DFT results

initially bare Si0.5Ge0.5(100), with buckled dimers (p(2×2)), after adsorbing 16.3 F per nm², 1.23 nm² cell; r2SCAN+rVV10 (remark: a rebuilt layer, which a real surface needn't reach; from a provisional projection; one random arrangement of the alloy); mean ICOHP of the intact back bonds to Ge, Si before the modification (surface Ge bonded to 1 F of the added atoms): -4.75 eV; mean ICOHP of the intact back bonds to Ge, Si after the modification (surface Ge bonded to 1 F of the added atoms): -5.53 eV
a-InGaZnO4 (low density, 4.75 g/cc), O atom (neighbours Ga at 1.84 Å (which has 4 O), In at 2.17 Å (5 O), In at 2.27 Å (4 O); 3.09 Å from the defect) at an O vacancy (charge +1; the missing O was bonded to 3 In and 1 Ga; nearest metals In at 2.0 Å, In at 2.3 Å, In at 2.5 Å, Ga at 2.7 Å and Zn at 3.5 Å); HSE06 on r2SCAN geometries (remark: not checked against measurements; a learned potential made the glass; this form is never the stable one in HSE06); isotropic ¹⁷O hyperfine coupling: -91.0 MHz; principal ¹⁷O hyperfine value (smallest in size): -80.0 MHz; principal ¹⁷O hyperfine value (middle in size): -81.0 MHz; principal ¹⁷O hyperfine value (largest in size): -113 MHz
2H-MoS2 (P63/mmc) with Ta on 4.17% of the Mo sites (7.7×10²⁰ cm⁻³), bulk layered crystal, periodic array of neutral dopants, at the undoped r2SCAN+rVV10 lattice, no spin-orbit coupling; r2SCAN on r2SCAN+rVV10 geometries (remark: the same calculation in HSE06 missed its lab check); theoretical change in the band gap on doping (between the host-like band edges): -0.039 eV
YCuIn (No. 189), r2SCAN structure; PBEsol + Boltzmann transport with a constant mean free path (remark: the same calculation in r2SCAN missed its lab check; so anisotropic that a polycrystal's value can lie far from the mean); ordinary weak-field Hall coefficient at 295 K (negative if electron-like) (field along a): 1.73 ×10⁻¹⁰ m³/C; ordinary weak-field Hall coefficient at 295 K (negative if electron-like) (field along c): 15.2 ×10⁻¹⁰ m³/C; ordinary weak-field Hall coefficient at 295 K (negative if electron-like) (averaged over directions): 6.24 ×10⁻¹⁰ m³/C
disordered RuO2 adlayer on Ru(0001) with surface OH coverage of 3.8 per nm² (model of native RuOx on Ru), reaction OH* + aniline → NHPh* + H2O, 1.57 nm² cell; r2SCAN+rVV10 (remark: one patch of a glass that a learned potential made); length of the new Ru-N bond in the product: 2.00 Å
gas-phase dissociative ionization e⁻ + WO2(OH)(OtBu) → WO2(OH) + OtBu⁺ (rearranged) + 2 e⁻; r2SCAN-D4//ωB97X-D3(BJ) (remark: not checked against measurements); thermochemical threshold energy at 0 K: 10.72 eV
gaseous SbI2, name: antimony diiodide; PBE0-D3(BJ)//ωB97X-D3(BJ) (remark: not checked against measurements); vertical ionization energy: 7.75 eV; adiabatic ionization energy: 7.79 eV
Ge in place of one Zr atom 1.1 Å below the Si-terminated ZrSi2(021) surface, axes c < a < b, Ge relaxes off the site; r2SCAN+rVV10 on rescaled rev-vdW-DF2 geometries (remark: the same calculation in rev-vdW-DF2 missed its lab check on pure metals; metastable, as a structure with a displaced host atom lies lower; reference state: metastable, as a structure with a displaced host atom lies lower); segregation energy (from the like site 4.6 Å deep, negative if this site is favored): -1.25 eV
Er-doped wurtzite AlN with Er on 4.17% of cation sites, stress-free, one quasi-random Al46Er2N48 cell; DFT-HSE06; static permittivity perpendicular to c (at fixed strain): 8.00; static permittivity along c (at fixed strain): 9.55
aqueous cleavage of the Si-O bond of Si(OH)2-O in the ring Si(OH)2O(SiH2O)3 (a cluster model of SiO2) by HF, 3 further explicit waters, etchant at 1 mol/L, associative path; ωB97M-V/C-PCM//B3LYP-D4 (remark: this method missed its lab check); Gibbs energy barrier at 25 °C (largest rise from the reactants or any minimum reached first): 63.7 kJ/mol; log10 of the Eyring rate per bond in s⁻¹ (25 °C, 1 mol/L of etchant): 1.6
Ir(111)-(2×2)-O (θ = 1/4, fcc sites), S atom (in F2S; bonded to 2 F, and to O and Ir of the surface) of reacted SF4 (split into F2OS (with O from the slab, on Ir) and 2 × F (on Ir)), coverage 0.98 per nm²; PBEsol ΔSCF on r2SCAN+rVV10 geometries (remark: not checked against measurements; other products may be lower); core-level S 2p3/2 binding-energy shift (relative to S bonded to 4 F in gaseous SF4, after adding the adsorbate-free surface's work function): -4.08 eV
4H-SiC(0001) surface functionalized with one OH at each top-layer Si site, intact adsorbed AlCl3, coverage 1.02 per nm²; r2SCAN on r2SCAN+rVV10 geometries (remark: an idealized termination); shift of the vacuum level by the adsorbate (relative to the adsorbate-free surface): 1.79 eV
Si-N hydrolysis in Si(OSiH3)2(NH2)-NHSiH3 (SiON cluster model, aqueous, H3PO4-assisted), 3 further explicit waters, etchant at 1 mol/L, associative path; r2SCAN-D4/SMD//B3LYP-D4 (remark: this method missed its lab check); Gibbs energy of the third intermediate relative to the separated reactants (adduct, 25 °C): -21.8 kJ/mol; Gibbs energy of the fourth transition state relative to the separated reactants (2 H transfers, 25 °C): -22.2 kJ/mol; Gibbs energy of the fourth intermediate relative to the separated reactants (adduct, 25 °C): -28.6 kJ/mol; Gibbs energy of the fifth transition state relative to the separated reactants (Si-O breaks, 25 °C): 0.3 kJ/mol; Gibbs energy of the fifth intermediate relative to the separated reactants (adduct, 25 °C): -26.7 kJ/mol; Gibbs energy of the sixth transition state relative to the separated reactants (Si-N breaks, 25 °C): -0.6 kJ/mol
amorphous HfO2 with no terminating surface groups, inhibitor layer of (dimethylamino)trimethylsilane (bound by SiMe3(NMe2) → SiC3H9* + C2H6N*), 1.19 nm² cell; r2SCAN+rVV10 (remark: this method missed its lab check on layers' densities and losses; one more molecule would fit; one patch of a glass that a learned potential made; sensitive to the site); saturation coverage (until sites run out or further molecules gain over 0.8 eV less than the first): 0.8 molecules per nm²
quartz (silicon dioxide) (No. 154), defect pair of a Ge-on-Si substitution and a C-on-O substitution, charge -1, spin 1/2, about C1 symmetry, nucleus: O with 1 Si at 1.60 Å and 1 Ge at 1.78 Å, 2.93 Å from the atom with the most spin; DFT-HSE06; principal ¹⁷O hyperfine value (smallest in size): -0.31 MHz; principal ¹⁷O hyperfine value (middle in size): -0.76 MHz; principal ¹⁷O hyperfine value (largest in size): -7.68 MHz; core-polarization part of the isotropic ¹⁷O hyperfine coupling: 1.48 MHz
platinum silicide (No. 62), disorder due to antisite defects, long-range order parameter 0.50, where 1 is ordered and 0 random; DFT-PBEsol (remark: the perfect host distorts too; the lattice partly rebuilt itself on relaxing; a cell changed shape, which a film might not allow; not fully relaxed); density of states at the Fermi level: 0.31 states/(eV atom); energy above the perfect crystal: 0.244 eV/atom
BN (F-43m), slip by 1/2[1-10] on (111), in the shuffle set, under 2% tensile biaxial strain in the plane; DFT-r2SCAN; slip vector length: 2.604 Å
gas-phase reaction AlH2(OH) → AlH2 + OH; a collision-limit estimate on ωB97M-V//PBE0-D3(BJ) (remark: not checked against measurements); log10 of an upper bound on the high-pressure rate constant in s⁻¹ (200 °C): -42.8; log10 of an upper bound on the high-pressure rate constant in s⁻¹ (300 °C): -32.3; log10 of an upper bound on the high-pressure rate constant in s⁻¹ (400 °C): -24.9
TS2 (aqueous Si–O cleavage by HF2⁻, Si(OSiH3)2(OCH3)-OSiH3 cluster model of SiO2), 3 further explicit waters, etchant at 1 mol/L, associative path; at this point: Si-O breaks and H transfer; ωB97M-V/SMD//B3LYP-D4; Si-O Wiberg bond order (bond to the leaving group): 0.17; intrinsic atomic orbital charge on the central Si: 1.95 e; intrinsic atomic orbital charge on the leaving O: -0.88 e
dual cation-doped m-Hf0.5Zr0.5O2 (P21/c) with Y on 6.25% and Ga on 6.25% of cation sites and charge-compensating vacancies on 3.12% of O sites, stress-free, one quasi-random Hf14Zr14Y2Ga2O62 cell; r2SCAN+rVV10; effective coordination number of Ga: 4.8; mean bond length of Ga: 1.972 Å; effective coordination number of O: 3.3; mean bond length of O: 2.124 Å
MoCl5 on clean Ge(100)-p(2×2) with buckled dimers, coverage 0.78 per nm², intact; r2SCAN+rVV10 (remark: this method missed its lab check); adsorption energy (negative if bound): -3.35 eV
Zn-Ti co-doped wurtzite AlN with 25% Zn and 25% Ti on the cation sites, stress-free, one quasi-random Al24Zn12Ti12N48 cell, single domain; DFT-PBEsol (remark: not checked against measurements); piezoelectric constant e33: 1.67 C/m²; piezoelectric constant e31: -0.52 C/m²; piezoelectric constant e15: -0.23 C/m²; piezoelectric constant e31,f of a clamped film: -1.36 C/m²
a-InZnO (In:Zn = 1:3), O atom (bonded to 4 Zn at 1.87 to 2.17 Å), defect-free, quenched sample 3; LAK on r2SCAN geometries (remark: such values missed their lab check; a learned potential made the glass); quadrupole coupling C_Q of ¹⁷O: 1.85 MHz
EtCp* + O* → cyclo[C(CHCH3)CHCHCHCH]* + OH* on Co(0001); RPBE//rev-vdW-DF2 (remark: not checked against measurements); reaction energy (each species adsorbed separately): 0.39 eV